DFT results

At the DFT-PBEsol level, Ta at the Mo position (Ta_{Mo}) in MoNi7 (space group No. 225) (1/4 substitution) shows an electronic DOS in a window of about ±0.4 eV centered on the Fermi energy of 1.298 states/eV per atom, a spin polarization ratio near the Fermi energy of -21.74 %, a net spin magnetisation per cell of 5.942 μ_B and a maximum spin magnetic moment on a single atom of 0.714 μ_B.

According to DFT-PBEsol, Nb6WRh (space group No. 139) has an electronic DOS in a window of about ±0.4 eV centered on the Fermi energy of 0.787 states/eV per atom.

According to DFT (LDA), As at the Si position (As_{Si}) (next to 1 Mo, 5 Si and 4 W) in HfW2MoSi8 (space group No. 69) (1/16 substitution) has an electronic DOS in a window of about ±0.4 eV centered on the Fermi energy of 0.279 states/eV per atom.

At the DFT-r2SCAN level, FePd5Cu6 (space group No. 71) shows an electronic DOS in a window of about ±0.4 eV centered on the Fermi energy of 0.573 states/eV per atom, a spin polarization ratio near the Fermi energy of -39.05 % and a maximum spin magnetic moment on a single atom of 3.396 μ_B.

At the DFT-r2SCAN level, Ga at the Al position (Ga_{Al}) in Sc3AlO (space group No. 221) (1/8 substitution) shows an electronic DOS in a window of about ±0.4 eV centered on the Fermi energy of 0.650 states/eV per atom.

At the SCAN level, HfNiCuIn (space group No. 216) shows an electronic DOS in a window of about ±0.4 eV centered on the Fermi energy of 0.401 states/eV per atom.

According to r²SCAN-L, neutral Bi on the Cd site (Bi_{Cd}) (site 2 of 2) in CdBiSb (space group No. 1) (cell size N_atoms = 36) has an electronic DOS in a window of about ±0.4 eV centered on the Fermi energy of 0.414 states/eV per atom.

At the DFT-r2SCAN level, neutral Cu on the Si site (Cu_{Si}) in SrMgCu2Si2 (space group No. 164) (cell size N_atoms = 24) shows an electronic DOS in a window of about ±0.4 eV centered on the Fermi energy of 0.383 states/eV per atom.

At the DFT-r2SCAN level, Ni substituting for Cu in Ti6RhCu (space group Fmmm) (1 in 4) shows an electronic DOS in a window of about ±0.4 eV centered on the Fermi energy of 1.000 states/eV per atom.

At the DFT-r2SCAN level, Zr2TiGa2 (space group No. 12) shows an electronic DOS in a window of about ±0.4 eV centered on the Fermi energy of 0.860 states/eV per atom.

According to DFT-PBEsol, MgPt12Ga3 (space group No. 123) has an electronic DOS in a window of about ±0.4 eV centered on the Fermi energy of 0.617 states/eV per atom.

At the BEEF-vdW level, a neutral missing Sn atom (V_{Sn}) (site 4 of 8) in Au3Cu4InSn8 (space group No. 156) (cell size N_atoms = 48) shows an electronic DOS in a window of about ±0.4 eV centered on the Fermi energy of 0.414 states/eV per atom.